Simulation summary

We ran RPBE on r2SCAN geometries on tungsten diffusion via vacancies in Ni2Si (dinickel silicide) (Pnma) (substitutional on the Ni site, paired with a Ni vacancy, b < a < c setting, chemical potentials limited by the elemental phases or spontaneous vacancy formation, competing compounds neglected) (remark: the same calculation in r2SCAN missed its lab check; diffusion in real samples may be far faster) and found that its Ea for diffusion, equilibrium cv, Ni-rich is 2.63 eV and its Ea for diffusion, equilibrium cv, Si-rich is 1.86 eV.

When HfI4* → HfI3* + I* on Si-terminated HfSi(210) (b < c < a) is calculated with rev-vdW-DF2 (remark: this method puts whole depositions too far uphill), the ΔE_rxn (species adsorbed separately) is 0.05 eV.

We ran PBEsol on r2SCAN geometries on an extra Ca atom in amorphous La2Si2O7 (mean over cells' lowest sites) (remark: not checked against measurements; a learned potential made the glass; a charge between them is left out, as it didn't stay on the guest) and found that its (0/2+) thermodynamic transition level above the valence band edge is 3.59 eV.

We ran DD-r2SCAN on substitutional germanium paired with substitutional nitrogen (Ge_Si–N_Si) in diamond cubic elemental silicon (Fd-3m) (N↑ − N↓ equivalent to 0 μB at q = +1 and 1 μB at q = 0) (remark: such values missed their lab check) and found that its classical (Franck-Condon) emission energy for radiative electron capture at charge +1 is 0.49 eV and its optical ionization energy (vertical) for hole detrapping from charge +1 is 0.66 eV.

We ran G0W0@r2SCAN + r2SCAN relaxation energies on vanadium (V, which isn't a vacancy) on Te's site in alpha-TeO2 (P41212) (remark: less sure for a partly filled d or f shell; the host's gap may be too narrow; not converged with the cell's size; not checked against measurements) and found that its (0/+) thermodynamic transition level above the valence band edge is 2.34 eV.

When a Ga atom (bonded to 4 O; 3.44 Å from the defect) at an O vacancy (charge +2; the missing O was bonded to 2 In and 1 Zn; nearest metals Zn at 2.4 Å, Zn at 2.6 Å, In at 2.7 Å, In at 3.0 Å and In at 3.1 Å) in amorphous multicomponent oxide with In, Ga and Zn cations in a mole ratio of 2:1:3 is calculated with r²SCAN (remark: such values missed their lab check; a learned potential made the glass), the quadrupole interaction constant C_Q of the ⁷¹Ga nucleus is 20.6 MHz and the η (EFG) is 0.57.

We ran RPBE//r2SCAN+rVV10 on the ligand transfer F* + Al(C2H5)3 → C2H5* + AlF(C2H5)2, which hands C2H5 to a top Mg atom (originally bonded to 5 F) on MgF2(110) surface (cell area 1.58 nm²) (remark: r2SCAN+rVV10 missed its lab check on barriers; a higher saddle may lie on the way; a lower path may exist) and found that its activation energy Ea, referenced to the adsorbed state is 1.22 eV, its saddle-point energy relative to the separated reactants is 1.35 eV, its reverse activation energy from the adsorbed products is 0.45 eV and its maximum energy climb along the path through desorption, from any state to a later one is 1.95 eV.

When a Si dangling bond (backed by three O) with added O near the interface of SiO2 on Si(110) (d_int = 4.3 Å (in a-SiO2, from interface #2)) is calculated with r²SCAN (remark: one site in one model; one charge is only metastable; a lower structure may be missing; the same calculation in HSE06 missed its lab check), the Et − Ev (0/-1), Si is -0.16 eV.

We ran RPBE on r2SCAN geometries on the recoil ejection of F from the surface of restructured form of amorphous Al2O3 with F (outward normal impulse on an outermost fluorine atom bound to 1 surface aluminum atom, 1.11 nm² simulation cell at 0 K) (remark: not checked against measurements; a learned potential made the glass) and found that its unrelaxed removal energy of neutral F (all atoms fixed) is 6.77 eV.

We ran HISS on an yttrium atom occupying an indium lattice site (Y_In) in bixbyite diindium trioxide (Ia-3) (In site, CN = 6 (O), d_avg = 2.19 Å, M = 1 μB (q = +1), 0 μB (q = 0)) (remark: from an extrapolated curve; such values missed their lab check) and found that its relaxation energy in charge state +1, from the equilibrium geometry of charge state 0 is 1.07 eV and its Huang–Rhys factor on the q = +1 potential energy surface, starting from the q = 0 structure is 35.

When HCHO(ads) on O-precovered Mo(110) with an O areal density of 10.7 × 10^14 cm⁻² (A = 1.12 nm²) is calculated with RPBE//rev-vdW-DF2 (remark: the same calculation in rev-vdW-DF2 missed its lab check on clean surfaces; the layer has a lower arrangement that the search missed), the adsorption energy, with more negative values meaning stronger binding is -1.12 eV.

We ran PBEsol (partly with r2SCAN force constants) + T-matrix and Boltzmann transport on a gold atom occupying a gallium lattice site (Au_Ga) in wurtzite gallium mononitride (P63mc) (direction-averaged, defect charge -2, carrier-phonon scattering not included) (remark: the same calculation in r2SCAN missed its lab check on dopants that give free carriers; the defect's scattering is probably a little low; from a small supercell, whose images affect the defect strongly; rough, as an atom is too loosely held to be harmonic) and found that its lattice thermal conductivity at 300 K for a defect concentration of 1 × 10¹⁷ cm⁻³ is 222 W/m·K, its lattice component of the thermal conductivity at 300 K with 1 × 10¹⁸ defects per cm³ is 210 W/m·K, its κ_lat(300 K) at a defect concentration of 1×10¹⁹ cm⁻³ is 161 W/m·K, its 300 K lattice thermal conductivity at a defect density of 1E20 cm-3 is 65.9 W/m·K and its phonon thermal conductivity at 300 K and a defect density of 1 × 10²¹ cm⁻³ is 17.5 W/m·K.

We ran HSE06 on a sodium atom occupying a lead lattice site (Na_Pb) in galena (lead monosulfide) (using elemental reference phases for the atomic chemical potentials) (remark: not checked against measurements) and found that its formation energy with the Fermi level at midgap is -1.29 eV, its preferred defect charge q with the electron chemical potential at mid-gap is -1 e and its energy of formation for net charge -1 with the electron chemical potential at the VBM is -0.89 eV.

We ran r2SCAN-D4/SMD//B3LYP-D4 on the aqueous cleavage of the Si-N bond of Si(NH2)3-NH2 (a cluster model of silicon nitride) by H3PO4 (6 further explicit waters, etchant at 1 mol/L, associative path) (remark: this method missed its lab check; ωB97M-V's Si-N barriers are far below those from measured etch rates) and found that its largest free energy barrier at 25 °C measured from the reactants or any preceding minimum is 47.0 kJ/mol and its log₁₀(k_TST/s⁻¹) per bond (25 °C, [etchant] = 1 M) is 4.6.

When the (111) surface of BeTe (F-43m) (19.6 Å slab, with a stepped cut in a cell of 8.01 × 8.01 Å at 60°, on one of the slab's two faces, for the Te atom 0.12 Å below the outermost atom) is calculated with r²SCAN (remark: may depend on the slab's thickness), the net Bader charge is -1.54 e and the shortest Te-Be interatomic distance is 2.448 Å.

When a chlorine atom occupying a carbon lattice site paired with a scandium atom occupying a silicon lattice site (Cl_C–Sc_Si) in 4H-carborundum (P63mc) (4H polytype, -2 charge state, C1 symmetry) is calculated with RPBE at r2SCAN's lattice, the d_min(Cl–Si) at the defect is 2.174 Å.

We ran PBEsol on the band of the symmetric La-O stretch of OH bonded to Hf and two La (mixed with the antisymmetric La-O stretch of O bonded to Hf and three La; skeletal bend at Hf bonded to two Cl and four O; one mode per cell) at the reacting site after the step O-HfCl3* + H2O → O-HfCl2(OH)* + HCl (earlier: HfCl4 binds at O-H and loses Cl as HCl) on hydroxylated hexagonal La2O3(0001) with 10.0 × 10¹⁴ OH per cm² (simulation cell of 1.2 nm²) (remark: such values missed their lab check in r2SCAN+rVV10; one of several forms of this termination; the product may have lower forms; less sure, as it couples to atoms that were held) and found that its harmonic frequency is 312 cm-1.

When the reaction SiH3CH3* → SiH2CH3* + H* on Si-terminated Mo5Si3(110) is calculated with r2SCAN+rVV10//rev-vdW-DF2 (remark: the same calculation in rev-vdW-DF2 missed its lab check; the barrier may be too low, as DFT didn't follow the whole path; it probably has a faster way to split), the activation energy from the adsorbed reactant is 0.03 eV and the transition-state energy referenced to the vapor-phase reactant is -1.35 eV.

When Ni on Ti's site in anatase TiO2 (I41/amd) (charge -2, spin 1, about D2d symmetry, nucleus: O with 2 Ti at 1.83 to 1.91 Å and 1 Ni at 2.01 Å, 2.01 Å from the atom with the most spin, mean of 4 alike) is calculated with HSE06, the atomic p spin population ρp (PAW sphere) is 0.021 electrons.

When a C atom (bonded to H and 2 C; one of 2 alike) of intact adsorbed thiophene on bare monoclinic HfO2(-111) (coverage 0.76 per nm²) is calculated with r2SCAN ΔSCF on r2SCAN+rVV10 geometries (remark: its lab check passed, but had no case like this), the C 1s binding energy (referenced to the vacuum level of the adsorbate-free surface, calibrated to one measured line) is 290.30 eV.

We ran binary-encounter-Bethe (BEB) theory on G0W0 levels//ωB97X-D3(BJ) on gaseous AlH2Ph (name: dihydrido(phenyl)aluminium) (remark: this method missed its lab check) and found that its σ_max (total electron-impact ionization) is 18.1 Å².

When a bismuth atom occupying an yttrium lattice site (Bi_Y) in cubic yttrium sesquioxide (Y site, CN = 6 (O), d_avg = 2.28 Å, M = 1 μB (q = -1), 0 μB (q = -2), metastable at q = -1) is calculated with HISS + one-dimensional multiphonon theory with HSE06 coupling (remark: one charge is never the lowest (negative U); other routes probably dominate; such values missed their lab check badly, and real capture can be far faster), the direct non-radiative multiphonon capture cross-section for electrons at 300 K, defect initially in charge state -1 is 8.1e-18 cm².

We ran ωB97M-V/SMD//B3LYP-D4 on water-induced Ge–Ge bond scission in the Ge(OH)2F-GeH3 cluster model of germanium in aqueous solution (associative pathway in pure water, 3 extra explicit H2O) (remark: this method missed its lab check; ωB97M-V's barriers for Ge and SiGe are far above those from measured etch rates) and found that its largest free energy barrier at 25 °C measured from the reactants or any preceding minimum is 163.6 kJ/mol and its log10 of the pseudo-first-order Eyring rate constant per bond in s⁻¹ at 25 °C in pure water is -15.9.

We ran HISS on interstitial H in the GeO2/Ge(111) interface region (depth of 2.2 Å in amorphous GeO2 from interface 1, 1 O neighbor(s) in charge state +1, 1 O neighbor(s) in charge state -1) (remark: one site in one model; one charge is only metastable; the H stays a proton, with its electrons on the stack's own atoms; the same calculation in HSE06 missed its lab check) and found that its Et − Ev (+1/0), Ge is 1.05 eV.